{"formula": "reaction Mo(PhEt)2* → Mo(PhEt)* + PhEt* on Mo(321) precovered with 7.8 H per nm²", "case": "1.67 nm² cell, PhEt: ethylbenzene", "xc": "harmonic transition-state theory on rev-vdW-DF2", "remark": "this method missed its lab check on clean surfaces' barriers; any barrier to entering the layer is left out; DFT didn't follow the whole path; may be too fast, as any rise to the separated fragments isn't counted", "log10 of the reactive sticking coefficient at 300 °C, neglecting site blocking by the layer": 0.0}
{"formula": "surface reaction RuCl2(CO)3_ads → RuCl(CO)3_ads + Cl_ads on Ru(0001) with 7.9 × 10¹⁴ cm⁻² of preadsorbed CO", "case": "1.02 nm² cell", "xc": "harmonic transition-state theory on RPBE//rev-vdW-DF2", "remark": "may be too fast, as any rise to the separated fragments isn't counted", "log10 of the reactive sticking coefficient at 300 °C, neglecting site blocking by the layer": -21.3}